First-principles data

Formula & Space group & Case & Functional & Remark & ¹⁴N isotropic hyperfine coupling constant [MHz] & b(¹⁴N) in A∥ = a + 2b [MHz] \\
\hline
wurtzite AlN & P63mc & B on Al's site, charge +1, spin 1/2, about Cs symmetry, nucleus: N with 3 Al at 1.88 to 1.90 Å, with the most spin & r²SCAN on HSE06 geometries & in a test radical the isotropic part was over 25% off the all-electron value & 46.9 & 36.3 \\
β-Si$_3$N$_4$ & - & O–C complex ($\mathrm{O_{N}}$–$\mathrm{C_{Si}}$), charge 0, spin 1/2, on the N site with 3 Si at a mean 1.73 Å, about Cs symmetry, nucleus: N with 1 C at 1.46 Å and 2 Si at 1.76 to 1.78 Å, 1.46 Å from the atom with the most spin, mean of 2 alike & r²SCAN on HSE06 geometries & in a test radical the isotropic part was over 25% off the all-electron value & 8.87 & 2.56 \\